crystal	symmetry	theory	remark	formation energy [eV/atom]
monoclinic Sr$_{2}$AgIn$_{3}$ intermetallic	No. 8	MACE-MPA-0 (machine-learned potential)	-	-0.44
tetragonal Cd$_{4}$HgSeTe$_{4}$	No. 82	TM	doubtful: it includes the strain energy of another functional's geometry	-0.31
tetragonal Cl$_{2}$F$_{4}$K$_{2}$Pt	No. 139	PBEsol	-	-1.84
trigonal Mg$_{2}$CdP$_{2}$ (magnesium cadmium phosphide)	No. 156	PET-OMat-S (machine-learned potential)	-	-0.44
rhombohedral Pb$_{2}$SSe$_{3}$	No. 166	PET-OMat-S (machine-learned potential)	-	-0.02
TaZnAl	P4/nmm	PBEsol	-	-0.08
tetragonal YLuZnIn intermetallic	No. 139	SevenNet-l3i5 (machine-learned potential)	doubtful: it relaxed to a cell whose proportions differ from the given one's by over 8%	-0.42
cubic MgNbIrNi intermetallic	No. 216	PBEsol	-	-0.31